{"compound": "Ga₂CuCo", "space_group": "P4/mmm, no. 123", "method": "r2SCAN", "resistivity–mean free path product along the worst axis [×10⁻¹⁶ Ω m²]": 33.1}
{"compound": "Ag₄Pd₃Y₂", "space_group": "C2/m, no. 12", "method": "r2SCAN", "resistivity–mean free path product along the worst axis [×10⁻¹⁶ Ω m²]": 17.7}
{"compound": "Au₂AgSrGe", "space_group": "Imm2, no. 44", "method": "r2SCAN", "resistivity–mean free path product along the worst axis [×10⁻¹⁶ Ω m²]": 17.1}
{"compound": "Y2FeRh2Ir2B4", "space_group": "Fmmm", "method": "r2SCAN", "resistivity–mean free path product along the worst axis [×10⁻¹⁶ Ω m²]": 32.9}
{"compound": "Co₃FeMn₄", "space_group": "Immm, no. 71", "method": "r2SCAN", "resistivity–mean free path product along the worst axis [×10⁻¹⁶ Ω m²]": 231}
{"compound": "WVTi", "space_group": "P1̄, no. 2", "method": "r2SCAN", "resistivity–mean free path product along the worst axis [×10⁻¹⁶ Ω m²]": 13.1}
{"compound": "ZrHfAs₂Se₂", "space_group": "Imm2, no. 44", "method": "r2SCAN", "resistivity–mean free path product along the worst axis [×10⁻¹⁶ Ω m²]": 286}
{"compound": "ZrCrMn", "space_group": "Imma", "method": "r2SCAN", "resistivity–mean free path product along the worst axis [×10⁻¹⁶ Ω m²]": 16.1, "transport spin polarization P_t [%]": -13}
{"compound": "TaHfSb", "space_group": "I4/mmm, no. 139", "method": "r2SCAN", "resistivity–mean free path product along the worst axis [×10⁻¹⁶ Ω m²]": 45.0}
{"compound": "Cu₁₅PtNi₄", "space_group": "P4/mmm, no. 123", "method": "r2SCAN", "resistivity–mean free path product along the worst axis [×10⁻¹⁶ Ω m²]": 9.76}
{"compound": "UInTl₂S₄", "space_group": "P2/m, no. 10", "method": "r2SCAN+rVV10", "resistivity–mean free path product along the worst axis [×10⁻¹⁶ Ω m²]": 127, "transport spin polarization P_t [%]": 22}
{"compound": "NbHfAs", "space_group": "Pnma, no. 62", "method": "r2SCAN", "resistivity–mean free path product along the worst axis [×10⁻¹⁶ Ω m²]": 25.7}
{"compound": "Hf₃ScY₂N₆", "space_group": "C2/m, no. 12", "method": "r2SCAN", "resistivity–mean free path product along the worst axis [×10⁻¹⁶ Ω m²]": 14.2}
{"compound": "Cu₄PaSi₃", "space_group": "P4/mmm, no. 123", "method": "r2SCAN", "resistivity–mean free path product along the worst axis [×10⁻¹⁶ Ω m²]": 22.2}
{"compound": "BiSc3Te2", "space_group": "I4/mmm", "method": "r2SCAN+rVV10", "resistivity–mean free path product along the worst axis [×10⁻¹⁶ Ω m²]": 15.1}
{"compound": "Fe2CoP", "space_group": "I-4", "method": "r2SCAN", "resistivity–mean free path product along the worst axis [×10⁻¹⁶ Ω m²]": 34.8, "transport spin polarization P_t [%]": 73}
{"compound": "Zn₆CuZr₂", "space_group": "P3̄m1, no. 164", "method": "r2SCAN", "resistivity–mean free path product along the worst axis [×10⁻¹⁶ Ω m²]": 13.9}
{"compound": "Sn₄Ir₂Y₃", "space_group": "C2/m, no. 12", "method": "r2SCAN", "resistivity–mean free path product along the worst axis [×10⁻¹⁶ Ω m²]": 46.8}
{"compound": "Zn₄Ag₃MgSr₂", "space_group": "P4̄m2, no. 115", "method": "r2SCAN", "resistivity–mean free path product along the worst axis [×10⁻¹⁶ Ω m²]": 20.1}
{"compound": "Pt₄Ni₇", "space_group": "P1̄, no. 2", "method": "r2SCAN", "resistivity–mean free path product along the worst axis [×10⁻¹⁶ Ω m²]": 10.7, "transport spin polarization P_t [%]": 52}
{"compound": "ScZrCu", "space_group": "Fmmm", "method": "r2SCAN", "resistivity–mean free path product along the worst axis [×10⁻¹⁶ Ω m²]": 31.1}
{"compound": "Ba3MgPt2O9", "space_group": "P-3m1", "method": "r2SCAN", "resistivity–mean free path product along the worst axis [×10⁻¹⁶ Ω m²]": 52.0, "transport spin polarization P_t [%]": -100}
{"compound": "MgY₃Ca₃S₈", "space_group": "R3̄m, no. 166", "method": "r2SCAN", "resistivity–mean free path product along the worst axis [×10⁻¹⁶ Ω m²]": 41.1}
{"compound": "Sn₄Pd₃Ca₂", "space_group": "Cmce, no. 64", "method": "r2SCAN", "resistivity–mean free path product along the worst axis [×10⁻¹⁶ Ω m²]": 27.5}